crystal & case & functional & remark & lower limit of log10 of the uptake rate on Cu(111) over that on SiO2 (150 °C) & upper limit of log10 of the uptake rate on Cu(111) over that on SiO2 (150 °C) \\
\hline
pair of bare Cu(111) and, as its reference, amorphous SiO2 with 4.1 OH/nm² & initial uptake of Hf(NO3)4 after the inhibitor acetic acid (100 Pa; a layer with a one-molecule gap in each cell wherever it stays), precursor at 10 Pa & transition-state theory on r2SCAN+rVV10 (no better than guessing on published processes) & this method missed its lab check on sticking probabilities; first steps on ideal surfaces, not a film's selectivity; one patch of a glass that a learned potential made; the limits are for a further step that takes 1 s or no time; the slab has a lower form; this approach missed its lab check on selectivity; uptake on Cu(111) is rough & 0.0 & 1.2 \\